First-principles data

CoPtSnO6 (P42nm); r2SCAN+U; states at the Fermi level: 0.23 per eV per atom
La8CoRuPd2 (P2/m), 99Ru nuclear gamma resonance (NGR) spectrum; r²SCAN; isomer shift against Ru metal (Ru): 0.47 mm/s; quadrupole coupling (Ru): -0.31 mm/s; field gradient Vzz (Ru): -4.01 ×10²¹ V/m²; field gradient's asymmetry (Ru): 0.18
Sn3Sb2Se6 (P-3); r2SCAN+rVV10; states at the Fermi level per eV per atom of its element (Sn 5s): 0.002; states at the Fermi level per eV per atom of its element (Sn 5p): 0.039; states at the Fermi level per eV per atom of its element (Sb 5s): 0.002; states at the Fermi level per eV per atom of its element (Sb 5p): 0.025; states at the Fermi level per eV per atom of its element (Se 4p): 0.007
RuCuSb6 (C2/m); r2SCAN+rVV10; volume: 25.2 Å³ per atom
ScRu2Si2 (I4/mmm); r²SCAN; theoretical band gap: 0.00 eV
SrZn2GaSn (I4mm); r²SCAN; resistivity times mean free path along worst axis: 30.9 ×10⁻¹⁶ Ω m²
NiCo2IrSe8 (P2/m); r²SCAN; mean spins within spheres (Co): 1.44 μB
C11H12BrClN2O2 (P-1); r2SCAN+rVV10; mean Bader charge (C): 0.28 e; mean Bader charge (H): 0.24 e; mean Bader charge (O): -1.22 e; mean Bader charge (N): -1.35 e; mean Bader charge (Br): -0.06 e; mean Bader charge (Cl): -0.77 e
Ca2MgIr3Ga4 (P-4m2); r²SCAN; nearest neighbours (Ir–Ga): 2.47 Å; nearest neighbours (Mg–Ga): 2.61 Å; nearest neighbours (Ca–Ir): 3.12 Å
GdYBiO2 (I4mm); r²SCAN; energy of formation: -2.90 eV per atom
Ti4ON (I41md); r²SCAN; states at the Fermi level per eV per atom of its element (Ti 3d): 0.59; states at the Fermi level per eV per atom of its element (O 2p): 0.058; states at the Fermi level per eV per atom of its element (N 2p): 0.064
C15 Laves phase GdRu2 (Fd-3m); r²SCAN; site moments (Gd): 7.25 μB; site moments (Ru): -1.01 μB
C9H3Co2FO6 (C2/c); r2SCAN+rVV10 shifted to the HSE06 gap; onset of direct absorption at 1 per μm: 4.33 eV; theoretical onset above band gap: 0.07 eV; onset of direct absorption at 10 per μm: 5.26 eV; direct absorption at 589 nm: 0.00 per μm; efficiency of an ideal solar cell 0.5 μm thick by direct absorption: 0.0 %
Zr5MnSb3 (P-62m); r²SCAN; log moment slope with log volume: 0.98; hydrostatic bulk modulus: 114 GPa
Ba2In7Si (P-4m2); r²SCAN; wavelength (dip in reflectance): 550 nm; reflectance (dip in reflectance): 58 %
Ca3Au6Zn5 (Pmmn); r²SCAN; states at the Fermi level: 0.38 per eV per atom
Ba4AgN (P21/c); r²SCAN; theoretical band gap: 0.00 eV
Sc2HfNbO (P4/mmm); r²SCAN; resistivity times mean free path along worst axis: 16.7 ×10⁻¹⁶ Ω m²
NdNi9Si2 (I41/amd); r²SCAN; width of hyperbolic range: 0.00 eV; mean interband ε2 from 800 to 2500 nm: 59
La5CoAg2 (Pbam); r²SCAN; energy of formation: -0.14 eV per atom
MgPt3O6 (Cmmm); r²SCAN; energy above hull: 0.0 meV/atom; cohesive energy: 4.71 eV/atom; density: 10.46 g/cm³; formation energy with spin-orbit coupling: -1.146 eV/atom
C11H9N3O4 (P21/m); r2SCAN+rVV10; hole mass (at 14° from c): 1.8 m_e; hole mass (at 14° from the normal to the bc plane): 7.9 m_e; hole mass (along b): 16 m_e
Y6Au5 (Immm); r²SCAN; resistivity times mean free path along worst axis: 33.7 ×10⁻¹⁶ Ω m²
Cu6Sn5 (C2/c); r²SCAN; colour CIELAB (L*): 91; colour CIELAB (a*): -2; colour CIELAB (b*): 4; colour CIELAB (C*): 5